Computed values

Q: What does r2SCAN+rVV10 give for a V adatom on Au(100)?
A: The ΔE_ex (exchange with a surface atom) is -0.525 eV.